Calculated properties

Within PBEsol, a slab cut parallel to the (100) plane of SrSnP (thickness t ≈ 9 Å (ordered-cell indices), Ga substitution at the outermost Sn sites) (remark: doubtful) is found to have a mean density of states in a window of roughly ±0.2 eV centred on E$_{F}$ of 0.268 states/eV per atom.
Within r²SCAN, an Ir$_{2}$Co$_{3}$(001) slab in Immm, orthorhombic (film thickness 12.9 Å) is found to have a total magnetic moment per atom of 1.42 μ_B/atom.